Simulation summary

Zr3SiO8 (space group P4/mmm), on the lattice of Zr3TiO8
functional: DFT-LDA
remark: doubtful
hole effective mass (harmonic mean over directions): 1.072 m0

GaB$_{2}$N$_{3}$ (space group Cmcm, orthorhombic), lattice parameters set to AlB$_{2}$N$_{3}$ values
functional: r²SCAN+rVV10
hole effective mass (harmonic mean over directions): 0.812 m0

Y$_{7}$GaN$_{8}$ (space group P-6m2, hexagonal)
functional: LAK
hole effective mass (harmonic mean over directions): 0.387 m0

PbHg$_{5}$S$_{6}$ (space group Pm, monoclinic)
functional: DFT (PBE)
remark: doubtful
hole effective mass (harmonic mean over directions): 1.288 m0